Cs2LuAlO4 (space group Pca21) by r²SCAN -> theoretical band gap 4.29 eV
K2ZnTe2 (space group Ibam) by GGA-PBE -> density 3.60 g/cm³, energy above competing phases -45 meV/atom, cohesive energy 2.42 eV/atom
Mn2LiNaCl6 (space group Pmn2_1) by r²SCAN -> largest atomic moment 4.40 μB, magnetisation 0.00 T, lead of parallel spins over the best other order -32 meV per magnetic atom
Na2PdO2 (space group Immm) by GGA-PBE -> theoretical least direct gap 1.68 eV
RbCoS2O8 (space group P-1) by r2SCAN+U -> volume 14.0 Å³ per atom
Pd8W (space group I4/mmm) by GGA-PBE -> volume 15.2 Å³ per atom
ZrMnS2 (space group P6_3/mmc) by r²SCAN -> density 5.02 g/cm³, cohesive energy 5.16 eV/atom, states at Fermi level 0.07 per eV per atom
Cs2TlSbCl6 (space group Fm-3m) by HSE06 -> theoretical least direct gap 1.84 eV
EuSO4 (europium(II) sulfate) (space group I4_1/a), gap: HSE06, wavelength: 589, thickness: 500 by an independent-particle absorption spectrum (r2SCAN+rVV10, shifted to HSE06's gap) -> Abbe number 41.0
InTi2C MAX phase by r2SCAN+rVV10 -> shear modulus 109 GPa, Young's modulus 260 GPa
Hf3TeSe2S3 (space group Cc) by r2SCAN+rVV10 -> net moment 0.00 μB per atom
Ga5Li2 (space group P4/mmm) by r²SCAN -> density 5.22 g/cm³, energy above competing phases 152 meV/atom, cohesive energy 2.59 eV/atom, states at Fermi level 0.32 per eV per atom